ScZr$_{2}$Pt (Immm, #71) was studied in r2SCAN, where its ρλ figure of merit along the worst transport axis equals 39.0 ×10⁻¹⁶ Ω m².
Within r2SCAN, BaRu$_{2}$Si$_{2}$ (Fddd, #70) is found to have a ρλ figure of merit along the worst transport axis of 76.8 ×10⁻¹⁶ Ω m².
Within r2SCAN, FeCo$_{7}$ (P4/mmm, #123) is found to have a ρλ figure of merit along the worst transport axis of 9.12 ×10⁻¹⁶ Ω m² and a degree of transport spin polarisation of 58 %.
Within r2SCAN, ordered Ba$_{0.5}$Sr$_{2.5}$Au$_{2}$ (C2/m, #12) is found to have a ρλ figure of merit along the worst transport axis of 36.7 ×10⁻¹⁶ Ω m².
La2Ni5Cu5 (Pmmm) was studied in r2SCAN, where its ρλ figure of merit along the worst transport axis equals 20.1 ×10⁻¹⁶ Ω m².
BaCuIn$_{2}$Sn (I4mm, #107) was studied in r2SCAN, where its ρλ figure of merit along the worst transport axis equals 30.3 ×10⁻¹⁶ Ω m².
CaMg$_{3}$Sn$_{2}$ (C2/m, #12) was studied in r2SCAN, where its ρλ figure of merit along the worst transport axis equals 52.0 ×10⁻¹⁶ Ω m².
Within r2SCAN, La$_{8}$Ag$_{2}$Ga (C2/m, #12) is found to have a ρλ figure of merit along the worst transport axis of 28.6 ×10⁻¹⁶ Ω m².
Within r²SCAN+rVV10, Tl3Mn2PuSe6 (C2/m) is found to have a ρλ figure of merit along the worst transport axis of 110 ×10⁻¹⁶ Ω m² and a degree of transport spin polarisation of 84 %.
Within r2SCAN, ScFe2P2 (I4/mmm) is found to have a ρλ figure of merit along the worst transport axis of 17.8 ×10⁻¹⁶ Ω m².
Within r2SCAN, TiV$_{5}$Ir$_{2}$ (P$\bar{4}$m2, #115) is found to have a ρλ figure of merit along the worst transport axis of 14.1 ×10⁻¹⁶ Ω m².
Within r2SCAN, Sr$_{3}$Ni$_{6}$Si$_{2}$P$_{4}$ (Immm, #71) is found to have a ρλ figure of merit along the worst transport axis of 25.0 ×10⁻¹⁶ Ω m².